DFT results

| Compound | Space group | Theory | Average linear CTE at 300 K (r2SCAN) [ppm/°C] | Average linear thermal expansion coefficient from 300 to 1000 K calculated with r2SCAN [ppm/°C] | r2SCAN-calculated mean Grüneisen constant at 300 K | Thermal pressure coefficient αK_T at 300 K calculated with r²SCAN [MPa/K] |
|---|---|---|---|---|---|---|
| Ca2 La1 Si4 | Immm, #71 | r²SCAN, quasi-harmonic to first order | 13.1 | 14.1 | 1.56 | 2.61 |
| rock-salt MnN | - | r²SCAN, quasi-harmonic to first order | 9.7 | 11.4 | 1.56 | 5.74 |